{"compound": "C10H7N3O5Zn", "space_group": "Cc", "method": "r2SCAN+rVV10", "electron density of states mass [m_e]": 8.9, "effective density of conduction states at 300 K [per cm³]": 6.7e+20, "distance to the next conduction band [eV]": 0.13, "hole mass [m_e]": 15, "hole density of states mass [m_e]": 12, "effective density of valence states at 300 K [per cm³]": 1.1e+21}
{"compound": "AuZn2Ga8", "space_group": "C2/m", "method": "r2SCAN", "absorption of a small sphere in water (400 to 700 nm) [μm²/μm³]": 7.0, "absorption of a small sphere in water (700 to 1350 nm) [μm²/μm³]": 2.4}
{"compound": "Mg3PdAu", "space_group": "Cmcm", "method": "r2SCAN", "shear modulus [GPa]": 32.1, "Young's modulus [GPa]": 84.3, "Poisson ratio": 0.31, "density [g/cm³]": 7.16, "hydrostatic bulk modulus [GPa]": 72.8, "universal anisotropy index": 3.8}
{"compound": "YBiO2Br2", "space_group": "P4mm", "method": "r2SCAN+rVV10", "electrons per atom (filled shells, O 2p)": 4.9, "band centre from the valence band top (filled shells, O 2p) [eV]": -2.58, "electrons per atom (filled shells, Br 4p)": 5.4, "band centre from the valence band top (filled shells, Br 4p) [eV]": -1.56}